1. SrAlF$_{5}$ (strontium aluminum fluoride) [P2$_{1}$/c, no. 14], F$_{i}$ defect: r2SCAN with HSE06 band edges full width at half maximum of the emission band at 300 K for electron capture at charge 0 0.96 eV
2. GaSe$_{2}$ [P1, no. 1], H$_{i}$ defect, in the growth that favours it most: r2SCAN+rVV10 with HSE06 band edges formation energy (charge +1, Fermi level at VBM) 0.43 eV, formation energy (charge 0, Fermi level at VBM) 1.16 eV, formation energy (charge -1, Fermi level at VBM) 2.30 eV
3. V$_{2}$Se$_{9}$ [C2/c, no. 15], (010) surface, terminated by 3 Se over 2 Se, from the bulk band edges: HSE06 VBM depth below vacuum 5.62 eV
4. ω-titanium, dilute Sr solute: r2SCAN (remark: it replaces Ti) solution energy referenced to the solute's elemental chemical potential 3.30 eV, ΔH$_{sol}$ at saturation 3.30 eV, solute-induced volume change 16.2 Å³ per solute atom
5. BaPd$_{2}$SnBi [P2$_{1}$/m, no. 11], (001) surface, terminated by a half-occupied layer of Bi over Pd: r2SCAN+rVV10 surface formation energy 1.04 J/m2
6. Ti2S [Pnnm]: r2SCAN calculated electronic band gap 0.00 eV; vs measured: band gap = 0 eV (metallic, no gap)
7. zeta-FeZn$_{13}$, (100) surface, terminated by Zn over 2 Zn: r2SCAN directionally averaged tensile surface stress 2.5 N/m
8. CaMg$_{2}$N$_{2}$ (calcium magnesium nitride) [P$\bar{3}$m1, no. 164], (10$\bar{1}$2) surface, terminated by N over Mg: r2SCAN N surface-atom displacement along the outward normal, referenced to the slab center -0.26 Å
9. beta-gallium(III) oxide [C2/m, no. 12], O$_{i}$–O$_{i}$: HSE06 metastable transition level ε(1+/2+) measured from the VBM 1.34 eV, metastable transition level ε(1+/2+) measured down from the CBM 2.84 eV, metastable transition level ε(0/1+) measured from the VBM 1.33 eV, metastable transition level ε(0/1+) measured down from the CBM 2.85 eV, metastable transition level ε(1-/0) measured from the VBM 3.23 eV, metastable transition level ε(1-/0) measured down from the CBM 0.95 eV
10. hexagonal lanthana [P$\bar{3}$m1, no. 164], Y$_{La}$–O$_{i}$: HSE06 net magnetic moment of the defect with charge +2 0 μB, net magnetic moment of the defect with charge 0 0 μB, net magnetic moment of the defect with charge -2 0 μB
11. Y$_{2}$Mo$_{4}$O$_{15}$ [P2$_{1}$/c, no. 14], Mg$_{Y}$ defect, in the growth that favours it most: r2SCAN with HSE06 band edges formation energy (charge +1, Fermi level at VBM) 1.78 eV, formation energy (charge 0, Fermi level at VBM) 2.54 eV, formation energy (charge -1, Fermi level at VBM) 3.93 eV
12. SrCa3IrO6 [C2], (010) surface, ending in 2 Sr over 2 O, from the bulk band edges: r2SCAN VBM depth below vacuum 2.36 eV
13. zincblende gallium(III) arsenide, Ga$_{As}$ defect: r2SCAN with HSE06 band edges (remark: further charges may be stable) zero-phonon energy for electron capture at a centre of charge 0 0.85 eV, Franck-Condon shift d$_{FC}$ for capture of an electron by a center of charge 0 0.13 eV, mean phonon energy E$_{ph}$ for capture of an electron by the 0 charge state 26 meV, HR factor S, lower limit (e⁻ capture, charge state 0) 5.0, classical electron capture barrier ΔE$_{b}$ (initial charge 0) 1.02 eV, PL band maximum ħω_max for radiative capture of a CBM electron in charge state 0 0.72 eV
14. chalcopyrite BeSiP$_{2}$, Si$_{i}$ defect: r2SCAN with HSE06 band edges (remark: further charges may be stable) zero-phonon line for hole capture in charge state 0 1.03 eV, d$_{FC}$ (hole capture, initial charge state 0) 0.66 eV
15. MgZrPt$_{2}$ [Fm$\bar{3}$m, no. 225], (111) surface, terminated by Pt over Zr: r2SCAN E$_{vac}$ − E$_{F}$ 4.58 eV
16. kyawthuite (bismuth antimonate), F$_{O}$ defect, site 8f at 0.1 0.09 0.96, in the growth that favours it most: r2SCAN with HSE06 band edges formation energy ΔE$_{f}$ with the Fermi level at the center of the bandgap -0.15 eV